Crystal  Case  Method  Remark  Result
Zn₂SnO₄ (P₄₁₂₂) with Ce replacing 12.5% of the Zn atoms, i.e. 3.1×10²¹ Ce atoms per cm³  ordered array of neutral impurities, 4 nearest-neighbor O, pure host's r2SCAN lattice, spin-orbit coupling neglected  LAK on r²SCAN geometries  not checked against measurements  shift on doping of the fourth-lowest level into which the valence band edge splits (majority spin) -0.047 eV; spectral weight of the fourth-lowest level into which the valence band edge splits (majority spin) 11 %; shift on doping of the fifth-lowest level into which the valence band edge splits (majority spin) 0.017 eV; spectral weight of the fifth-lowest level into which the valence band edge splits (majority spin) 40 %
P-4m2 InAlP₂ doped with 1.4×10^21 cm^-3 Ge on P sites (6.25% substitution)  ordered alloy supercell, periodic charge-neutral doping, pristine r2SCAN lattice constants, SOC not included  r²SCAN  not checked against measurements  shift on doping of the fourth-lowest level into which the valence band edge splits (minority spin) 0.486 eV; spectral weight of the fourth-lowest level into which the valence band edge splits (minority spin) 33 %
Zn₂SnO₄ (P₄₁₂₂) with Cl replacing 6.25% of the O atoms, i.e. 3.1×10²¹ Cl atoms per cm³  periodic array of neutral dopants, site beside 3 Zn and 1 Sn, at the undoped r2SCAN lattice, no spin-orbit coupling  LAK on r²SCAN geometries  not checked against measurements  shift on doping of the fourth-lowest level into which the valence band edge splits 0.051 eV; spectral weight of the fourth-lowest level into which the valence band edge splits 30 %
BN in the cubic F-43m structure with 3.12% of the N atoms replaced by Si (2.7×10²¹ cm⁻³)  periodic dopant array, charge state q = 0, cell fixed to the undoped r2SCAN lattice, local symmetry 3m, no SOC  HSE06 on r²SCAN geometries  not checked against measurements; another form is close in energy, and other methods may prefer it  shift on doping of the fourth-lowest level into which the valence band edge splits (majority spin) 1.669 eV; spectral weight of the fourth-lowest level into which the valence band edge splits (majority spin) 16 %